{"formula": "Al3N2P", "sg": "Imm2", "xc": "PET-OMat-S (machine-learned potential)", "elastic-constant Debye temperature TD [K]": 743.5}
{"formula": "orthorhombic RuBi2", "sg": "Pnnm", "case": "with the lattice vectors of RuSb2", "xc": "PBEsol", "elastic-constant Debye temperature TD [K]": 276.3}
{"formula": "h-scandium nitride", "case": "initially wurtzite", "measured": "ScN (Fm-3m): Debye temperature = 721 K", "xc": "MACE-MPA-0 (machine-learned potential)", "elastic-constant Debye temperature TD [K]": 646.6}
{"formula": "GaAl2B2As5", "sg": "Imm2", "xc": "MACE-MPA-0+D3(BJ) (machine-learned potential)", "elastic-constant Debye temperature TD [K]": 365.6}